Q: What does DFT (r2SCAN) give for (V_O + F) near the interface of amorphous SiO2 with overlying monoclinic HfO2(001) (z = 0.6 Å into amorphous SiO2, with z = 0 at interface 1) (remark: one site in one model; a metastable level in HSE06; includes a wider rearrangement of the stack; its depth differs with its charge; the same calculation in HSE06 missed its lab check)?
A: The thermodynamic transition level ε(0/-1) referenced to the valence band maximum of monoclinic HfO2 is 4.00 eV.